Computed values

According to r2SCAN, NaBe2Zn2P3 (space group R3m) (R3m order with 50% unlike pairs) has an E_f of -0.35 eV/atom.
According to vdW-DF3-opt2, Pb4Hg2Se5Te (space group P-3m1, No. 164) has an E_f of -0.39 eV/atom.
According to PBEsol, La4PdPS2 (space group P2/m, No. 10) has an E_f of -1.64 eV/atom.
At the HSE06 level, Pt3Rh3Al2 (space group Pmmm, No. 47) shows an E_f of -0.75 eV/atom.
According to AM05, TaIr2Al5 (space group I4/mmm, No. 139) (remark: doubtful: it includes the strain energy of another functional's geometry) has an E_f of -0.58 eV/atom.
According to PBEsol, MgMn2SnO6 (space group R3, No. 146) has an E_f of -1.91 eV/atom.
According to WC, K5AuO2Se (space group P4/mmm) (remark: doubtful: it includes the strain energy of another functional's geometry) has an E_f of -1.08 eV/atom.
According to SevenNet-l3i5 (machine-learned potential), BaSr3Ca4Bi4S2 (space group Amm2, No. 38) has an E_f of -1.29 eV/atom.
At the r2SCAN level, Co3RuNi4Si4 (space group Cc, No. 9) shows an E_f of -0.41 eV/atom.
According to HSE06, TiTaNiGe5 (space group P4/mmm, No. 123) has an E_f of 0.03 eV/atom.
According to rVV10, C26H20N2O4Te4 (space group C2/c, No. 15) has an E_f of -0.10 eV/atom.
At the SOGGA level, ordered GeS0.5Te1.5 (space group P-3m1, No. 164) (remark: doubtful: it includes the strain energy of another functional's geometry) shows an E_f of -0.02 eV/atom.